Simulation summary

formula; space group; case; theory; remark; result
lead zirconate titanate 50/50; #107; biaxially strained by +2% in the (001) plane; SCAN; -; hole mass (harmonic mean over directions) 0.555 m_e
silicon(IV) oxide; #40; -; LDA; -; hole mass (harmonic mean over directions) 3.849 m_e
Hf2MgO5; #63; lattice parameters set to MgTi2O5 values; r2SCAN; doubtful; hole mass (harmonic mean over directions) 1.324 m_e
ordered GaP0.5As0.5; #31; -; PBEsol; -; "hole mass (harmonic mean over directions) 0.153 m_e; shear modulus (Hill average) 48.10 GPa; Young's modulus (Hill average) 119.4 GPa; Poisson's ratio (Hill average) 0.241; Vickers hardness (empirical estimate) 7.263 GPa"